Simulation summary

Al1 Bi2 O6 Sc1 (#146) was studied in hybrid DFT (HSE06), where its E<sub>f</sub> equals -2.2 eV per atom.
Ga2 La1 Sc1 (#225) was studied in PET-OMAD-S (machine-learned potential), where its E<sub>f</sub> equals -0.6 eV per atom.
Ge3 Se2 Sn3 Te4 (#12) was studied in DFT (LDA), where its E<sub>f</sub> equals -0.2 eV per atom.
Within BEEF-vdW, ordered YInSe<sub>1.5</sub>S<sub>1.5</sub> (#8) is found to have an E<sub>f</sub> of -1.3 eV per atom.
Within DFT-PBEsol, La2 P2 Pt1 Rh1 (#187) is found to have an E<sub>f</sub> of -1.4 eV per atom.
Al2 Cd2 O5 (#46) was studied in SevenNet-l3i5 (machine-learned potential), where its E<sub>f</sub> equals -2.1 eV per atom.
Au1 La2 Li1 O2 S2 (#115) was studied in DFT (r2SCAN), where its E<sub>f</sub> equals -2.4 eV per atom.
Within r2SCAN+D3(BJ)-ATM, Bi3 Rb3 S1 Se3 Te2 (#8) (remark: doubtful: it includes the strain energy of another functional's geometry) is found to have an E<sub>f</sub> of -0.8 eV per atom.
Within DFT (r2SCAN), Ag1 Sb1 Sr2 (#166) is found to have an E<sub>f</sub> of -0.8 eV per atom.
Ag1 Al1 Zr2 (#25) was studied in DFT (LDA), where its E<sub>f</sub> equals -0.3 eV per atom.
Within hybrid DFT (HSE06), Cd2 Mg3 Sr1 (#191) (remark: doubtful: it includes the strain energy of another functional's geometry) is found to have an E<sub>f</sub> of -0.2 eV per atom.
Ag2LaSi2 (P4/mmm) was studied in LAK, where its E<sub>f</sub> equals -0.3 eV per atom.